pristine Ru(0001), reaction SiH2(NEt2)2 → SiH(NEt2)2* + H* (SiH2(NEt2)2 = bis(diethylamino)silane) at a full inhibitor layer of butanethiol (bound by BuSH → C4H9S* + ½ H2; 5.7 per nm²), surface cell area 1.57 nm², p = 10 Pa by transition-state theory on optB88-vdW//r2SCAN+rVV10 (remark: not checked against measurements; a surface atom is drawn up, over an unknown barrier; from a constrained structure, not a true saddle; the final products' energy is unknown; the inhibitors move aside, over an unknown barrier; with estimated vibrations) -> log10 of the net turnover frequency in s⁻¹ at 150 °C, neglecting competing reactions -63.5, log10 of the net turnover frequency in s⁻¹ at 250 °C, neglecting competing reactions -52.0, log10 of the net turnover frequency in s⁻¹ at 350 °C, neglecting competing reactions -44.2
bare Pt(111), reaction C4H9S* → C4H8 + SH* at a full inhibitor layer of butanethiol (bound by BuSH → C4H9S* + ½ H2; 5.4 per nm²), 1.67 nm² cell by transition-state theory on r2SCAN+rVV10 (remark: this method missed its lab check on layers' densities and losses; a higher saddle may lie on the way; the loss may only thin the layer; the reference surface relaxed to a lower form; with estimated vibrations) -> log10 of the net turnover frequency in s⁻¹ at 150 °C, neglecting competing reactions -6.7, log10 of the net turnover frequency in s⁻¹ at 250 °C, neglecting competing reactions -3.0, log10 of the net turnover frequency in s⁻¹ at 350 °C, neglecting competing reactions -0.4, log10 of the net turnover frequency in s⁻¹ at 450 °C, neglecting competing reactions 1.4
Si(100)-(2×1) with H-Si-Si-H surface dimers (one H per dimer atom), reaction Si-H* + Mo(NtBu)2(NMe2)2 → Si-Mo(NtBu)2(NMe2)* + HNMe2 (Mo(NtBu)2(NMe2)2 = bis(tert-butylimido)bis(dimethylamido)molybdenum), surface cell area 2.36 nm², p = 10 Pa by transition-state theory on HSE06-D3(BJ)//r2SCAN+rVV10 (remark: r2SCAN+rVV10 missed its lab check on sticking probabilities; a higher saddle may lie on the way) -> log10 of the net turnover frequency in s⁻¹ at 150 °C, neglecting competing reactions 0.1, log10 of the net turnover frequency in s⁻¹ at 250 °C, neglecting competing reactions -0.4, log10 of the net turnover frequency in s⁻¹ at 350 °C, neglecting competing reactions -0.7, log10 of the net turnover frequency in s⁻¹ at 450 °C, neglecting competing reactions -0.9
non-crystalline HfO2 with 6.7 surface OH groups per square nanometer, reaction Hf(NEtMe)4 → HfC12H32N4(H)* (in which the surface's O-H bond parts, with what it took from the surface in brackets; Hf(NEtMe)4 = tetrakis(ethylmethylamido)hafnium) at a full inhibitor layer of butanethiol (bound by BuSH + OH* → C4H9S* + H2O; 3.3 per nm²), less one molecule per cell,, surface cell area 1.19 nm², p = 10 Pa by transition-state theory on rev-vdW-DF2//r2SCAN+rVV10 (remark: not checked against measurements; from a constrained structure, not a true saddle; one patch of a glass that a learned potential made; the product can fall back, so it assumes a further step that takes 1 s; with estimated vibrations) -> log10 of the net turnover frequency in s⁻¹ at 150 °C, neglecting competing reactions -2.8, log10 of the net turnover frequency in s⁻¹ at 250 °C, neglecting competing reactions -5.8, log10 of the net turnover frequency in s⁻¹ at 350 °C, neglecting competing reactions -7.8
clean TiN (100) facet, reaction RuCpEt(CO)2 → Ru(C5H5)Et(CO)* + CO* (RuCpEt(CO)2 = dicarbonyl(cyclopentadienyl)(ethyl)ruthenium) at a full inhibitor layer of butanethiol (bound by BuSH → C4H9S* + ½ H2; 5.6 per nm²), surface cell area 1.78 nm², p = 10 Pa by transition-state theory on r2SCAN+rVV10 (remark: not checked against measurements; a structure isn't fully relaxed; from a constrained structure, not a true saddle; its electronic state is in doubt; other bonds change too; the final products' energy is unknown; the reference layer relaxed to a lower form; with estimated vibrations) -> log10 of the net turnover frequency in s⁻¹ at 150 °C, neglecting competing reactions -62.5, log10 of the net turnover frequency in s⁻¹ at 250 °C, neglecting competing reactions -51.0, log10 of the net turnover frequency in s⁻¹ at 350 °C, neglecting competing reactions -43.1
non-crystalline SiO2 with 4.1 surface OH groups per square nanometer, reaction O-H* + Ru(EtCp)2 → O-Ru(EtCp)* + EtCpH (Ru(EtCp)2 = bis(ethylcyclopentadienyl)ruthenium) at a full inhibitor layer of acetylacetone (enol) (bound by Hacac → C5H7O2* + H*; 0.7 per nm²), surface cell area 1.45 nm², p = 10 Pa by transition-state theory on optB88-vdW//r2SCAN+rVV10 (remark: not checked against measurements; one patch of a glass that a learned potential made; the slab has a lower form; with estimated vibrations) -> log10 of the net turnover frequency in s⁻¹ at 250 °C, neglecting competing reactions -9.7, log10 of the net turnover frequency in s⁻¹ at 350 °C, neglecting competing reactions -8.0
pristine Rh(111), reaction MoCl5 → MoCl4* + Cl* at a full inhibitor layer of butanethiol (bound by BuSH → C4H9S* + ½ H2; 7.0 per nm²), surface cell area 0.99 nm², p = 10 Pa by transition-state theory on optB88-vdW//r2SCAN+rVV10 (remark: not checked against measurements; a structure isn't fully relaxed; a surface atom is drawn up, over an unknown barrier; from a constrained structure, not a true saddle; its electronic state is in doubt; r2SCAN+rVV10's magnetism here may be an artefact; the adsorbed precursor is ionized, so this holds only at about one per cell; the final products' energy is unknown; with estimated vibrations) -> log10 of the net turnover frequency in s⁻¹ at 250 °C, neglecting competing reactions -37.3, log10 of the net turnover frequency in s⁻¹ at 400 °C, neglecting competing reactions -29.3, log10 of the net turnover frequency in s⁻¹ at 550 °C, neglecting competing reactions -24.2
pristine Ta(110), reaction Ru(EtCp)2 → Ru(EtCp)* + EtCp* (Ru(EtCp)2 = bis(ethylcyclopentadienyl)ruthenium), surface cell area 1.23 nm², p = 10 Pa by transition-state theory on optB88-vdW//r2SCAN+rVV10 (remark: r2SCAN+rVV10 missed its lab check on sticking probabilities; a higher saddle may lie on the way; the adsorbed molecule has a nearly broken bond) -> log10 of the net turnover frequency in s⁻¹ at 150 °C, neglecting competing reactions 4.2, log10 of the net turnover frequency in s⁻¹ at 250 °C, neglecting competing reactions 4.1, log10 of the net turnover frequency in s⁻¹ at 350 °C, neglecting competing reactions 4.1, log10 of the net turnover frequency in s⁻¹ at 450 °C, neglecting competing reactions 4.1
Si0.5Ge0.5(100) with Si–Ge dimers each carrying OH on the Si and H on the Ge, the OH alternating sides along the row, reaction O-H* + Ru(tmm)(CO)3 → O-Ru(CO)3(tmm·H)* (Ru(tmm)(CO)3 = tricarbonyl(trimethylenemethane)ruthenium), surface cell area 1.22 nm², p = 10 Pa by transition-state theory on rev-vdW-DF2//r2SCAN+rVV10 (remark: this method missed its lab check on sticking probabilities; a lower path may exist; one random arrangement of the alloy; the product can fall back, so it assumes a further step that takes 1 s; the saddle covers only part of the step; the saddle may be that of another motion) -> log10 of the net turnover frequency in s⁻¹ at 150 °C, neglecting competing reactions -9.0, log10 of the net turnover frequency in s⁻¹ at 250 °C, neglecting competing reactions -10.0, log10 of the net turnover frequency in s⁻¹ at 350 °C, neglecting competing reactions -10.7, log10 of the net turnover frequency in s⁻¹ at 450 °C, neglecting competing reactions -11.2
hydroxylated monoclinic ZrO2(-111), with 4.5 bridging OH per nm², carrying the product of Ru(chd)(CO)3 → Ru(chd)(CO)2* + CO, reaction Ru(chd)(CO)2* + H2 → Ru(chd)(CO)(H2)* + CO, surface cell area 1.33 nm², p = 10 Pa by transition-state theory on optB88-vdW//r2SCAN+rVV10 (remark: not checked against measurements) -> log10 of the net turnover frequency in s⁻¹ at 150 °C, neglecting competing reactions -11.3, log10 of the net turnover frequency in s⁻¹ at 250 °C, neglecting competing reactions -8.3, log10 of the net turnover frequency in s⁻¹ at 350 °C, neglecting competing reactions -6.3, log10 of the net turnover frequency in s⁻¹ at 450 °C, neglecting competing reactions -4.8
non-crystalline Al2O3 with 7.2 surface OH groups per square nanometer, reaction O-H* + Si(nPr)Cl3 → O-Si(nPr)Cl2* + HCl (Si(nPr)Cl3 = trichloro(propyl)silane), surface cell area 1.11 nm², p = 10 Pa by transition-state theory on optB88-vdW//r2SCAN+rVV10 (remark: r2SCAN+rVV10 missed its lab check on sticking probabilities; a lower path may exist; an adduct forms first, over the path's highest saddle; includes a surface proton's move; one patch of a glass that a learned potential made; other bonds change too; the slab has a lower form) -> log10 of the net turnover frequency in s⁻¹ at 150 °C, neglecting competing reactions 4.2, log10 of the net turnover frequency in s⁻¹ at 250 °C, neglecting competing reactions 3.4, log10 of the net turnover frequency in s⁻¹ at 350 °C, neglecting competing reactions 2.6, log10 of the net turnover frequency in s⁻¹ at 450 °C, neglecting competing reactions 2.0
pristine W(110), reaction [C2H5O]* + MoF6 → F* + [C2H5O]MoF5 at a full inhibitor layer of ethanol (bound by EtOH → C2H5O* + ½ H2; 6.7 per nm²), surface cell area 1.48 nm², p = 10 Pa by transition-state theory on rev-vdW-DF2//r2SCAN+rVV10 (remark: not checked against measurements; from a constrained structure, not a true saddle; the adsorbed precursor is ionized, so this holds only at about one per cell; the top may be a constrained point on the way into the layer; with estimated vibrations) -> log10 of the net turnover frequency in s⁻¹ at 250 °C, neglecting competing reactions -4.0, log10 of the net turnover frequency in s⁻¹ at 400 °C, neglecting competing reactions -1.0, log10 of the net turnover frequency in s⁻¹ at 550 °C, neglecting competing reactions -0.5
pristine Cu(111), reaction Ta(NMe2)5 → Ta(NMe2)4* + NMe2* (Ta(NMe2)5 = pentakis(dimethylamido)tantalum) at a full inhibitor layer of aniline (bound by aniline → C6H6N* + ½ H2; 5.4 per nm²), surface cell area 1.48 nm², p = 10 Pa by transition-state theory on optB88-vdW//r2SCAN+rVV10 (remark: not checked against measurements; a higher saddle may lie on the way; a product has no bond to the surface, and might desorb; a surface atom is drawn up, over an unknown barrier; an unconfirmed saddle; the product can fall back, so it assumes a further step that takes 1 s; with estimated vibrations) -> log10 of the net turnover frequency in s⁻¹ at 150 °C, neglecting competing reactions -29.5, log10 of the net turnover frequency in s⁻¹ at 250 °C, neglecting competing reactions -26.7, log10 of the net turnover frequency in s⁻¹ at 350 °C, neglecting competing reactions -24.8
amorphous Si3N4 with surface densities of 4.3 NH2 and 4.3 NH per nm², reaction N-H* + Cu(hfac)2 → N-Cu(hfac)* + Hhfac (Cu(hfac)2 = bis(hexafluoroacetylacetonato)copper), surface cell area 2.33 nm², p = 10 Pa by transition-state theory on optB88-vdW//r2SCAN+rVV10 (remark: r2SCAN+rVV10 missed its lab check on sticking probabilities; a lower, reacted state exists; an unconfirmed saddle; its edge-sharing tetrahedra may be unusually reactive; one patch of a glass that a learned potential made; the saddle may be that of another motion; the slab has a lower form; with estimated vibrations) -> log10 of the net turnover frequency in s⁻¹ at 150 °C, neglecting competing reactions -2.6, log10 of the net turnover frequency in s⁻¹ at 250 °C, neglecting competing reactions 1.1, log10 of the net turnover frequency in s⁻¹ at 350 °C, neglecting competing reactions 2.3, log10 of the net turnover frequency in s⁻¹ at 450 °C, neglecting competing reactions 1.8
pristine Mo(110), reaction Mo(MeCp)(CO)2(NO) → O* + C8H7MoNO2* (Mo(MeCp)(CO)2(NO) = dicarbonyl(methylcyclopentadienyl)(nitrosyl)molybdenum) at a full inhibitor layer of aniline (bound by aniline → C6H6N* + ½ H2; 2.6 per nm²), surface cell area 1.54 nm², p = 10 Pa by transition-state theory on r2SCAN+rVV10 (remark: not checked against measurements; a spectator ligand has slipped on or left its metal; other bonds change too; the inhibitors move aside, over an unknown barrier; the product can fall back, so it assumes a further step that takes 1 s; with estimated vibrations) -> log10 of the net turnover frequency in s⁻¹ at 150 °C, neglecting competing reactions 1.3, log10 of the net turnover frequency in s⁻¹ at 250 °C, neglecting competing reactions -1.0, log10 of the net turnover frequency in s⁻¹ at 350 °C, neglecting competing reactions -3.7
amorphous Ta2O5 with 4.7 OH per nm², carrying the product of O-H* + MoOCl4 → O-MoOCl3* + HCl, reaction MoOCl3* + H2 → MoHCl3(OH)*, 1.27 nm² cell, gas at 10 Pa by transition-state theory on optB88-vdW//r2SCAN+rVV10 (remark: not checked against measurements; one patch of a glass that a learned potential made; the precursor's own reaction is doubtful; the product can fall back, so it assumes a further step that takes 1 s; the slab has a lower form; with estimated vibrations) -> log10 of the net turnover frequency in s⁻¹ at 150 °C, neglecting competing reactions -21.1, log10 of the net turnover frequency in s⁻¹ at 250 °C, neglecting competing reactions -19.2, log10 of the net turnover frequency in s⁻¹ at 350 °C, neglecting competing reactions -18.0, log10 of the net turnover frequency in s⁻¹ at 450 °C, neglecting competing reactions -17.1
wurtzite-phase ZnO(0001) hydroxylated to a coverage of 5.6 bridge-bonded OH per nm², reaction HfCl4 → HfCl3* + Cl* at a full inhibitor layer of butanethiol (bound by BuSH + OH* → C4H9S* + H2O; 5.5 per nm²), less one molecule per cell,, surface cell area 1.44 nm², p = 10 Pa by transition-state theory on optB88-vdW//r2SCAN+rVV10 (remark: not checked against measurements; from a constrained structure, not a true saddle; in the adsorbed product the ligand only bridges to the surface; other bonds change too; the polar slab has an unscreened field; the top may be a constrained point on the way into the layer; the top of the way in, as none of the reaction's own was located; with estimated vibrations) -> log10 of the net turnover frequency in s⁻¹ at 150 °C, neglecting competing reactions -7.0, log10 of the net turnover frequency in s⁻¹ at 250 °C, neglecting competing reactions -5.9, log10 of the net turnover frequency in s⁻¹ at 350 °C, neglecting competing reactions -5.1
OH-terminated disordered RuO2 layer on Ru(0001) at 3.8 OH/nm², modelling native ruthenium oxide, reaction [C5H7O2]* + Ru(tmm)(CO)3 → [C5H7O2]Ru(tmm)(CO)2* + CO (Ru(tmm)(CO)3 = tricarbonyl(trimethylenemethane)ruthenium) at a full inhibitor layer of acetylacetone (enol) (bound by Hacac + OH* → C5H7O2* + H2O; 2.5 per nm²), surface cell area 1.57 nm², p = 10 Pa by transition-state theory on rev-vdW-DF2//r2SCAN+rVV10 (remark: not checked against measurements; its electronic state is in doubt; one patch of a glass that a learned potential made; with estimated vibrations) -> log10 of the net turnover frequency in s⁻¹ at 150 °C, neglecting competing reactions -11.0, log10 of the net turnover frequency in s⁻¹ at 250 °C, neglecting competing reactions -9.1, log10 of the net turnover frequency in s⁻¹ at 350 °C, neglecting competing reactions -7.8
uncovered cubic TaN(100) in a distorted form, reaction MoO2Cl2 → MoO2Cl* + Cl* at a full inhibitor layer of aniline (bound by aniline → C6H6N* + ½ H2; 3.9 per nm²), surface cell area 1.54 nm², p = 10 Pa by transition-state theory on optB88-vdW//r2SCAN+rVV10 (remark: not checked against measurements; a surface atom is drawn up, over an unknown barrier; from a constrained structure, not a true saddle; its electronic state is in doubt; the adsorbed precursor is ionized, so this holds only at about one per cell; the ideal slab's distortion is peculiar to this cell; the product can fall back, so it assumes a further step that takes 1 s; the top may be a constrained point on the way into the layer; with estimated vibrations) -> log10 of the net turnover frequency in s⁻¹ at 250 °C, neglecting competing reactions -5.5, log10 of the net turnover frequency in s⁻¹ at 400 °C, neglecting competing reactions -7.4, log10 of the net turnover frequency in s⁻¹ at 550 °C, neglecting competing reactions -8.8
bare CoSi2(111), ending in a Si-Co-Si trilayer, reaction HfCl4 → HfCl3* + Cl* at a full inhibitor layer of (dimethylamino)trimethylsilane (bound by SiMe3(NMe2) → SiC5H14N* + H*; 2.7 per nm²), 1.10 nm² cell, gas at 10 Pa by transition-state theory on r2SCAN+rVV10 (remark: not checked against measurements; a surface atom is drawn up, over an unknown barrier; from a constrained structure, not a true saddle; the product can fall back, so it assumes a further step that takes 1 s; the top may be a constrained point on the way into the layer; with estimated vibrations) -> log10 of the net turnover frequency in s⁻¹ at 150 °C, neglecting competing reactions -15.2, log10 of the net turnover frequency in s⁻¹ at 250 °C, neglecting competing reactions -13.0, log10 of the net turnover frequency in s⁻¹ at 350 °C, neglecting competing reactions -12.9
amorphous WO3 with 4.1 OH per nm² (a model of tungsten's native oxide), reaction C5H13O2Si* + H2 → C5H14O2Si + H* at a full inhibitor layer of trimethoxy(propyl)silane (bound by Si(nPr)(OMe)3 + H* → SiC5H13O2* + CH4O; 2.0 per nm²), 1.46 nm² cell, gas at 10 Pa by transition-state theory on ωB97M-V//r2SCAN+rVV10 (remark: r2SCAN+rVV10 missed its lab check on layers' densities and losses; one patch of a glass that a learned potential made; the saddle covers only part of the step; with estimated vibrations) -> log10 of the net turnover frequency in s⁻¹ at 150 °C, neglecting competing reactions -29.0, log10 of the net turnover frequency in s⁻¹ at 250 °C, neglecting competing reactions -23.0, log10 of the net turnover frequency in s⁻¹ at 350 °C, neglecting competing reactions -18.9, log10 of the net turnover frequency in s⁻¹ at 450 °C, neglecting competing reactions -16.0
non-crystalline InGaZnO4 with 6.9 surface OH groups per square nanometer, reaction O-H* + HfCp(NMe2)3 → O-Hf(C5H5)(NMe2)2* + HNMe2 (HfCp(NMe2)3 = (cyclopentadienyl)tris(dimethylamido)hafnium), surface cell area 1.16 nm², p = 10 Pa by transition-state theory on r2SCAN+rVV10 (remark: this method missed its lab check on sticking probabilities; a lower path may exist; one patch of a glass that a learned potential made; the slab has a lower form; with estimated vibrations) -> log10 of the net turnover frequency in s⁻¹ at 150 °C, neglecting competing reactions 0.5, log10 of the net turnover frequency in s⁻¹ at 250 °C, neglecting competing reactions 2.8, log10 of the net turnover frequency in s⁻¹ at 350 °C, neglecting competing reactions 3.9, log10 of the net turnover frequency in s⁻¹ at 450 °C, neglecting competing reactions 3.5
bare WC(0001), ending in W, reaction Ru(tmm)(CO)3 → Ru(tmm)(CO)2* + CO* (Ru(tmm)(CO)3 = tricarbonyl(trimethylenemethane)ruthenium) at a full inhibitor layer of aniline (bound by aniline → C6H6N* + ½ H2; 3.4 per nm²), less one molecule per cell,, 0.88 nm² cell, gas at 10 Pa by transition-state theory on rev-vdW-DF2//r2SCAN+rVV10 (remark: not checked against measurements; a higher saddle may lie on the way; a spectator ligand has slipped on or left its metal; the layer has a lower form; the product can fall back, so it assumes a further step that takes 1 s; with estimated vibrations) -> log10 of the net turnover frequency in s⁻¹ at 150 °C, neglecting competing reactions 2.5, log10 of the net turnover frequency in s⁻¹ at 250 °C, neglecting competing reactions 2.1, log10 of the net turnover frequency in s⁻¹ at 350 °C, neglecting competing reactions 0.1
Ge(100)-(2×1), with one H on each dimer atom, reaction Ge-H* + HfCl4 → Ge-HfCl3* + HCl, 1.28 nm² cell, gas at 10 Pa by transition-state theory on r2SCAN+rVV10 (remark: this method missed its lab check on sticking probabilities; with estimated vibrations) -> log10 of the net turnover frequency in s⁻¹ at 150 °C, neglecting competing reactions -11.2, log10 of the net turnover frequency in s⁻¹ at 250 °C, neglecting competing reactions -8.9, log10 of the net turnover frequency in s⁻¹ at 350 °C, neglecting competing reactions -7.3, log10 of the net turnover frequency in s⁻¹ at 450 °C, neglecting competing reactions -6.2